DFT results

- cotunnite-type CaH2(010), thickness t = 8.8 Å: PBEsol electron affinity 1.25 eV